First-principles data

Y6CoIn2 (space group Fm-3m) was studied in r2SCAN meta-GGA, where its wavelength of the reflectance dip equals 450 nm and its reflectance at the dip equals 42 %.

Within r2SCAN meta-GGA, orthorhombic Al₉Ir₃Mg₂ (space group Cmcm) is found to have a wavelength of the reflectance dip of 440 nm and a reflectance at the dip of 44 %.